Calculated properties

r2SCAN meta-GGA predicts that the (10-11) surface of Cu3Si2 in R-3m (9.3 Å film) has a vacuum work function of 4.60 eV. r2SCAN meta-GGA predicts that the (010) face of Ti₅Ge in Cmmm, orthorhombic (t_film = 6.4 Å) has a vacuum work function of 4.52 eV. HSE06 hybrid DFT predicts that the (001) face of MnNi₂ in I4₁/amd, tetragonal (t_film = 10.8 Å) has a vacuum work function of 4.41 eV. HSEsol predicts that the (110) face of Ti₇Nb₃ in C2/m, monoclinic (t_film = 13.0 Å) has a vacuum work function of 3.93 eV. r2SCAN+rVV10 predicts that the (110) face of MnPt₃Cu in Cmcm, orthorhombic (t_film = 7.6 Å) (remark: not the ground state) has a vacuum work function of 4.99 eV. vdW-DF-cx gives the (001) face of CaMg₄Au₂ in P4₂/mnm, tetragonal (t_film = 6.7 Å) a vacuum work function of 3.09 eV. AM05 predicts that the (001) face of Sc₂InN in Cmcm, orthorhombic (t_film = 4.5 Å) has a vacuum work function of 2.90 eV. r2SCAN meta-GGA gives the (101) face of MgLa₂Cu₂ in P4/mbm, tetragonal (t_film = 5.2 Å) a vacuum work function of 2.67 eV.